First-principles data

Q: What does HISS give for a Ge dangling bond with two Ge and one Si back-bond near the SiO₂/Si₀.₂₅Ge₀.₇₅(001) interface, the Si₀.₂₅Ge₀.₇₅ relaxed (0.5 Å into the Si0.25Ge0.75 from interface 2, total charge +1, reaction: Ge-H + H on an anion → bare Ge + H2) (remark: one path at one site in one model; the same calculation in HSE06 missed its lab check)?
A: The E(initial) − E(neutral DB) − E(H₂, gas) − E(hole at Si₀.₂₅Ge₀.₇₅ VBM) is 0.04 eV, the activated-complex energy relative to an isolated uncharged dangling bond, H₂ in vacuum and a hole at the Si₀.₂₅Ge₀.₇₅ valence-band top is 0.81 eV and the E_final − [E(isolated DB⁰) + E(H₂, gas) + E(h⁺ at Si₀.₂₅Ge₀.₇₅ VBM)] is 0.34 eV.